Calculated properties

r²SCAN+rVV10 run on AcMg3Sb3 (#148) finished: cell volume per atom = 32 Å^3/atom
r2SCAN run on Hf3Si4AsTe (#63) finished: cell volume per atom = 18 Å^3/atom
r²SCAN+rVV10 run on Pt2Se3 (#166) finished: density ρ = 10.29 g/cm3, energy above the lowest-energy combination of other phases = 16 meV per atom, cohesive energy = 4.47 eV per atom, electronic density of states at the Fermi level N(EF) = 0.24 per eV per atom
r2SCAN run on Mn3Pd2Ge4 (Pm) finished: largest local moment = 4.10 μ_B, magnetisation μ0M = 0.00 T, absolute value of the spin polarization at EF = 0.00 %, lowest energy among non-FM spin configurations, referenced to FM = -6.5 meV per magnetic atom